Computed values

Q: What does PET-MAD-S 1.6 (machine-learned potential) give for Pb<sub>6</sub>SnTe<sub>7</sub> (R-3m)?
A: The elastic stiffness coefficient c<sub>44</sub> is 36.35 GPa, the Voigt-Reuss-Hill Poisson ratio ν<sub>VRH</sub> is 0.275, the polycrystalline P-wave velocity is 2.920 km/s, the transverse acoustic velocity v<sub>T</sub> in polycrystalline form is 1.627 km/s and the elastic-constant Debye temperature T<sub>D</sub> is 165.2 K.

Q: What does PET-OMat-S+D3(BJ) (machine-learned potential) give for Mg<sub>2</sub>HgZn<sub>5</sub>S<sub>8</sub> (P3m1)?
A: The elastic stiffness coefficient c<sub>44</sub> is 19.90 GPa, the Voigt-Reuss-Hill Poisson ratio ν<sub>VRH</sub> is 0.337, the polycrystalline P-wave velocity is 4.945 km/s, the transverse acoustic velocity v<sub>T</sub> in polycrystalline form is 2.450 km/s and the elastic-constant Debye temperature T<sub>D</sub> is 297.3 K.

Q: What does PET-OMAD-S (machine-learned potential) give for BaSnN<sub>2</sub> (I-42d)?
A: The elastic stiffness coefficient c<sub>44</sub> is 37.47 GPa, the Voigt-Reuss-Hill Poisson ratio ν<sub>VRH</sub> is 0.341, the polycrystalline P-wave velocity is 4.357 km/s, the transverse acoustic velocity v<sub>T</sub> in polycrystalline form is 2.142 km/s and the elastic-constant Debye temperature T<sub>D</sub> is 271.8 K.

Q: What does LDA give for MgHfAg<sub>2</sub> (Fm-3m)?
A: The elastic stiffness coefficient c<sub>44</sub> is 67.98 GPa, the Voigt-Reuss-Hill Poisson ratio ν<sub>VRH</sub> is 0.349, the polycrystalline P-wave velocity is 4.205 km/s, the transverse acoustic velocity v<sub>T</sub> in polycrystalline form is 2.027 km/s and the elastic-constant Debye temperature T<sub>D</sub> is 261.0 K.

Task: estimate the SevenNet-0 (machine-learned potential) result for Zr4ZnSiC2 (P-6m2).
Answer: elastic stiffness coefficient c<sub>44</sub> 54.81 GPa, Voigt-Reuss-Hill Poisson ratio ν<sub>VRH</sub> 0.334, polycrystalline P-wave velocity 5.702 km/s, transverse acoustic velocity v<sub>T</sub> in polycrystalline form 2.846 km/s and elastic-constant Debye temperature T<sub>D</sub> 370.8 K

Task: estimate the PBEsol result for CdHg<sub>3</sub>Zn<sub>2</sub>Te<sub>6</sub> (P3m1).
Answer: elastic stiffness coefficient c<sub>44</sub> 13.87 GPa, Voigt-Reuss-Hill Poisson ratio ν<sub>VRH</sub> 0.339, polycrystalline P-wave velocity 3.046 km/s, transverse acoustic velocity v<sub>T</sub> in polycrystalline form 1.505 km/s and elastic-constant Debye temperature T<sub>D</sub> 158.1 K

Task: estimate the PBEsol result for K<sub>2</sub>CdGeS<sub>4</sub> (I-4).
Answer: elastic stiffness coefficient c<sub>44</sub> 12.15 GPa

Task: estimate the PET-OMat-S+D3(BJ) (machine-learned potential) result for Na2GeMoN4 (I-4).
Answer: elastic stiffness coefficient c<sub>44</sub> 56.21 GPa, Voigt-Reuss-Hill Poisson ratio ν<sub>VRH</sub> 0.285, polycrystalline P-wave velocity 5.905 km/s, transverse acoustic velocity v<sub>T</sub> in polycrystalline form 3.238 km/s and elastic-constant Debye temperature T<sub>D</sub> 445.6 K